Simulation summary

Zn2SrK2Se3S (P-1, #2) by SevenNet-0 (machine-learned potential) → bulk modulus 23 GPa
LuLaO3 (Imma, #74) by DFT-PBEsol → bulk modulus 147 GPa